Computed values

Task: estimate the r²SCAN result for N on O's site next to P on Si's site in α-quartz SiO2 (space group P3221) (charge +1, C1 symmetry, atom: the defect's N, with 1 P and 1 Si as neighbours).
Answer: bond angle P-N-Si 137 degrees